Calculated properties

Task: estimate the HSE06@PBE result for ferroelectric lithium tantalate (R3c, No. 161) (-1.5% uniaxial strain along [11-20]).
Answer: computed lowest direct band-gap energy E<sub>dir</sub> 5.631 eV
When unstrained LiTaO3 (R3c) is measured, the smallest direct gap is 4.9 eV (298 K).

Q: What does PET-MAD-S 1.6+D3(BJ) (machine-learned potential) give for Mg<sub>4</sub>SiGe (P4/mmm, No. 123)?
A: The lowest zone-centre optic mode frequency (negative when imaginary) is 149.5 cm⁻¹.

Task: estimate the DFT-PBE result for GeSiO4 (C2) (-1.5% uniaxial strain along [001]).
Answer: energy relative to the unstrained structure 0.701 meV/atom and uniaxial stress (tension positive) -0.771 GPa

Task: estimate the DFT-PBEsol result for Ti<sub>8</sub>Al<sub>4</sub>CN<sub>3</sub> (P-3m1, No. 164) (+2% biaxial strain in the (0001) plane, other dimensions held).
Answer: DOS within ~0.4 eV of E<sub>F</sub> 0.462 states/eV per atom, energy relative to the unstrained structure 11.71 meV/atom and ⟨σ<sub>∥</sub>⟩ (tension positive) 6.987 GPa